Calculated properties

Q: What does optB86b-vdW on r2SCAN geometries give for gallium impurity atoms dissolved in RuSi [Pm-3m] (chemical potentials bounded by the elemental phases or spontaneous vacancy formation, competing compounds not considered) (remark: the same calculation in r2SCAN missed its lab check; may not be converged with the cell's size; this route is in doubt)?
A: The equilibrium activation energy of diffusion by Ru vacancies, from its most stable site (Ru-rich) is 8.08 eV, the equilibrium activation energy of diffusion by Si vacancies, from its most stable site (Ru-rich) is 1.78 eV, the equilibrium activation energy of diffusion by Ru vacancies, from its most stable site (Si-rich) is 6.28 eV and the equilibrium activation energy of diffusion by Si vacancies, from its most stable site (Si-rich) is 2.38 eV.